First-principles data

compound & system & theory & remark & energy relative to AcB CbA stacking [meV per unit cell] & interlayer gap Δz between the interfacial atomic planes [Å] \\
\hline
bilayer of BiTeCl (Te-Bi-Cl from the bottom) on BiTeCl (Cl-Bi-Te from the bottom) midway between AcB CbA and AcB AcB stacking & registry given bottom first, anions in caps & rev-vdW-DF2 & not checked against measurements; sensitive to the choice of valence shells & 14.74 & 3.340 \\